Computed values

1. Cr2AgS4 (space group I41/amd), neutral He interstitial, 28-atom cell, from the pure elements: DFT (PBEsol) (remark: doubtful: the cell, or its vacuum, may be too small for this result) formation energy E_f 2.36 eV
2. tetragonal TaNb2Si2 (space group P4/mbm, No. 127): PET-OMAD-S (machine-learned potential) bulk elastic modulus 183 GPa
3. monoclinic CrAlSe3 (space group P21/m, No. 11), freestanding sheet, 2 ML: HSE06 hybrid DFT net spin moment 0.60 μ_B/atom
4. WPt9Cu2 (space group P4/mmm), Fe substituting for Cu, 1 in 8: DFT (PBEsol) (remark: doubtful) total spin magnetic moment of the cell 4.644 μB
5. monoclinic ZrAl3 (space group C2/m, No. 12), Sc-on-Zr substitution, 1 of 8 replaced: r2SCAN meta-GGA unit-cell parameter a 5.656 angstrom, b lattice parameter 5.657 angstrom, length of lattice vector c 9.058 angstrom, mean distance between the dopant and its 12 nearest neighbours 2.898 angstrom, change in cell volume per atom 0.078 %
6. monoclinic FeBi2F8(001) slab (space group C2/m, No. 12), 8.8 Å thick film: r²SCAN+rVV10 surface formation energy 0.48 J/m2
7. trigonal Co2NiAl3(11-20) slab (space group P3m1, No. 156), 8.1 Å thick film: DFT (PBEsol) electron work function 4.29 eV
8. ilmenite-type ZnSiO3 (space group R-3), Ir substituting for Si, 1 in 8: HSE06 hybrid DFT computed largest Eg near the Fermi energy 2.545 eV, computed energy gap between occupied and unoccupied states 1.760 eV, total spin magnetic moment of the cell 1 μB, maximum atom-resolved spin moment 0.717 μB
9. monoclinic LiVSi2O6(001) slab (space group C2/c, No. 15), 4.9 Å thick film: r2SCAN meta-GGA (remark: doubtful) computed bandgap energy 0.93 eV
10. hexagonal HfPdAs(10-10) slab (space group P-62m, No. 189), 17.2 Å thick film: r2SCAN meta-GGA D(E) averaged from about 0.2 eV below to about 0.2 eV above EF 0.590 states/eV per atom
11. monoclinic Ga2TaNbO8 (space group P2, No. 3): B3PW91 (remark: doubtful: it includes the strain energy of another functional's geometry) energy relative to the composition-weighted average of GaTaO4 and GaNbO4 in their P2/c forms -0.146 meV/atom
12. monoclinic TeAsI (space group P21/m, No. 11), freestanding sheet, 2 ML: r²SCAN+D3(BJ) computed bandgap energy 1.18 eV
13. tetragonal Pb2Sn2TeS3 (space group P4/mmm, No. 123): SevenNet-0 (machine-learned potential) bulk elastic modulus 47 GPa
14. D024 TiPt3(0001) slab, 6.7 Å thick film: r²SCAN+D3(BJ)-ATM+SOC surface formation energy 2.24 J/m2
15. Rb2SnSb2 (space group C2/c), Si substituting for Sb, 1 in 12: DFT (PBEsol) total spin magnetic moment of the cell 1 μB, maximum atom-resolved spin moment 0.311 μB
16. tetragonal BaMg2Sn2(100) slab (space group P4/nmm, No. 129), 7.3 Å thick film: r²SCAN+rVV10 electron work function 3.62 eV